Q: What does r²SCAN give for AgGeSbO5 in C2/c?
A: The √⟨u²⟩ per Cartesian component for Ag at 0 K is 0.048 angstrom, the √⟨u²⟩ per Cartesian component for Ge at 0 K is 0.034 angstrom, the √⟨u²⟩ per Cartesian component for Sb at 0 K is 0.029 angstrom and the √⟨u²⟩ per Cartesian component for O at 0 K is 0.058 angstrom.

Q: What does r²SCAN give for Bi₂HoIO₄ in P4/mmm?
A: The √⟨u²⟩ per Cartesian component for Ho at 0 K is 0.032 angstrom, the √⟨u²⟩ per Cartesian component for Bi at 0 K is 0.030 angstrom, the √⟨u²⟩ per Cartesian component for O at 0 K is 0.056 angstrom and the √⟨u²⟩ per Cartesian component for I at 0 K is 0.044 angstrom.